Calculated properties

Q: What does r2SCAN, for the best-conducting or the mean polarisation give for Ca3Pd2Ga2 (Pbcm) (remark: above a zero of ε1 at 3.72 eV that is too damped to count)?
A: The first plasmon energy Ep (best-conducting or mean polarisation) is 11.81 eV.

Q: What does r2SCAN, for the best-conducting or the mean polarisation give for BaPd2Sn (Pmmn) (remark: above a zero of ε1 at 3.24 eV that is too damped to count)?
A: The first plasmon energy Ep (best-conducting or mean polarisation) is 9.47 eV.

Q: What does r2SCAN, for the best-conducting or the mean polarisation give for cubic ZrC (remark: above a zero of ε1 at 0.61 eV that is too damped to count)?
A: The first plasmon energy Ep (best-conducting or mean polarisation) is 15.92 eV.

Q: What does r2SCAN, for the best-conducting or the mean polarisation give for the cesium rubidium oxide Cs4Rb2O (P21/m)?
A: The first plasmon energy Ep (best-conducting or mean polarisation) is 2.19 eV.